First-principles data

Ta3Nb2W (No. 65) by PET-OMAD-S (machine-learned potential) -> bulk modulus 177 GPa
Cd3HgZnSTe4 (No. 8) by Stillinger-Weber (force field) -> bulk modulus 49 GPa
CdZn5STe2Se3 (Cm) by PBEsol -> bulk modulus 58 GPa
Ba3Sr2CaF6 (No. 12) by SevenNet-l3i5 (machine-learned potential) (remark: doubtful: it relaxed to a cell whose proportions differ from the given one's by over 8%) -> bulk modulus 43 GPa
Pt4AgTi5 (Pmmm) by EAM (force field) -> bulk modulus 137 GPa
Ag3VSe4 (No. 215) by PBEsol -> bulk modulus 26 GPa
MgCd2Zn3Se6 (No. 8) by PBEsol -> bulk modulus 56 GPa
CdVPd2 (No. 123) by PET-OMAD-S (machine-learned potential) -> bulk modulus 163 GPa
CaPdRhGe2 (No. 119) by HSE06 -> bulk modulus 104 GPa
W3Ru5 (No. 187) by PBEsol -> bulk modulus 329 GPa
MgHf3ZrZn (No. 139) by PET-OMat-S (machine-learned potential) -> bulk modulus 70 GPa
CuHg2InTe4 (I-42m) by r2SCAN -> bulk modulus 44 GPa
TiWGe (No. 107) by HSE06 -> bulk modulus 204 GPa
ordered Hf0.5Zr1.5Cu (No. 99) by PBEsol -> bulk modulus 122 GPa
ordered AlP0.75As0.25 (No. 25) by GFN1-xTB (tight binding) -> bulk modulus 70 GPa
CaMg5N2Bi2 (No. 139) by LDA -> bulk modulus 80 GPa
HfPd2Au (No. 139) by PET-OMat-S (machine-learned potential) -> bulk modulus 170 GPa
SrCa2Ag2Zn (C2/m) by PBEsol -> bulk modulus 37 GPa
Zr2Zn3Al (Pmm2) by SevenNet-0 (machine-learned potential) -> bulk modulus 107 GPa
Zr3Te (Pm-3n) by PET-OMAD-S (machine-learned potential) -> bulk modulus 100 GPa
Tl2SBr2Cl4 (I4/mmm) by LDA -> bulk modulus 29 GPa
Ta2VN3 (Ima2) by PBEsol -> bulk modulus 309 GPa
RuIr3Ga4 (No. 229) by PBEsol -> bulk modulus 245 GPa
Sr4Zn (I4/mmm) by PET-OMAD-S (machine-learned potential) -> bulk modulus 15 GPa